Calculated properties

r2SCAN meta-GGA gives Hf3Al3C5 (P6_3/mmc) a mean Bader basin volume (Hf) of 11.3 Å³, a mean Bader basin volume (Al) of 4.1 Å³ and a mean Bader basin volume (C) of 16.8 Å³. r2SCAN meta-GGA gives Mg2Ti3VS8 (Cm) a net moment of 0.36 μB per atom. r2SCAN meta-GGA predicts that divanadium carbide (Pnma) has a nearest neighbours (V–C) of 1.99 Å. r2SCAN meta-GGA gives Y4RuPd3 (P4/mmm) a colour CIELAB (L*) of 77, a colour CIELAB (a*) of 0.00, a colour CIELAB (b*) of 12 and a colour CIELAB (C*) of 12. r2SCAN meta-GGA predicts that CsNa2Ge17 (Fd-3m) has a permittivity at 633 nm (ε1) of 13 and a permittivity at 633 nm (ε2) of 2.8. r2SCAN meta-GGA predicts that BaMn2Sn2 (I4/mmm) has a largest spin moment within a sphere of 4.15 μB. r2SCAN meta-GGA predicts that Rh12Ir3Pt (P4/mmm) has a states at Fermi level with spin-orbit coupling of 1.15 per eV per atom and a cohesive energy with spin-orbit coupling of 5.49 eV/atom. r2SCAN meta-GGA predicts that rubidium hexafluorobromate (R-3m) has an energy above hull of 0.0 meV/atom, a cohesive energy of 2.49 eV/atom and a density of 3.52 g/cm³. r2SCAN meta-GGA predicts that Ca2Au7Zn2 (C2/m) has a mean Bader charge (Ca) of 1.48 e, a mean Bader charge (Au) of -0.57 e and a mean Bader charge (Zn) of 0.50 e. r2SCAN meta-GGA gives YCo2Ni (R-3m) a largest spin moment within a sphere of 1.66 μB and a best other order less best altermagnet of -224 meV per magnetic atom. r²SCAN+rVV10 predicts that LiAgCu2Br4 (I-42m) has a nearest neighbours (Cu–Br) of 2.44 Å, a nearest neighbours (Li–Br) of 2.49 Å and a nearest neighbours (Ag–Br) of 2.67 Å. r2SCAN meta-GGA gives La2Ni3IrGe4 (P4mm) a colour CIELAB (L*) of 75, a colour CIELAB (a*) of 0.00, a colour CIELAB (b*) of 11 and a colour CIELAB (C*) of 11. HSE06 hybrid DFT predicts that Na4InRh3O8 (R-3m) has a calculated band gap of 3.18 eV. r2SCAN meta-GGA predicts that iridium ditelluride (C2/m) has an interband ε2 (3 eV) of 20 and an interband ε2 (5 eV) of 8.7. r2SCAN meta-GGA gives AgIrAsO6 (P-31c) a field gradient Vzz (O) of -9.67 ×10²¹ V/m², a field gradient's asymmetry (O) of 0.46, a quadrupole coupling size (O) of 5.99 MHz and a highest NQR line (O) of 1.73 MHz. r2SCAN meta-GGA predicts that RbGdW2O8 (C2/c) has an energy above hull of 0.0 meV/atom, a cohesive energy of 6.37 eV/atom, a density of 7.51 g/cm³ and a formation energy with spin-orbit coupling of -2.743 eV/atom.